Calculated properties

CuPdSn₂ [#164] / DFT (r2SCAN) / CIELAB lightness L* 89 / CIELAB a* -3 / b* (CIELAB color) 3 / chroma (C*ab) 4
CaGa₂I₈ [#12] / hybrid DFT (HSE06) / calculated minimum direct band gap 3.22 eV / calculated Eg (with SOC) 2.85 eV / calculated direct gap Eg,dir with spin-orbit coupling included 2.92 eV